monoclinic AlAu (space group P2_1/m), stoichiometric composition, β = 92° | r²SCAN + transition-state theory with r²SCAN vibrations (remark: this method missed its lab check on diffusion in compounds; a lower path may exist) | Arrhenius activation energy at 300 °C of the net-transport (not tracer) diffusivity of Au (across (100)) 2.10 eV | log10 of the net-transport (not tracer) diffusivity of Au in cm²/s at 100 °C (across (100)) -29.1 | log10 of the net-transport (not tracer) diffusivity of Au in cm²/s at 300 °C (across (100)) -19.2 | log10 of the net-transport (not tracer) diffusivity of Au in cm²/s at 400 °C (across (100)) -16.5 | net-transport D0 of Au normal to (100) 0.2 cm²/s | activation volume of the net-transport (not tracer) diffusivity of Au (across (100)) 0.99 atomic volumes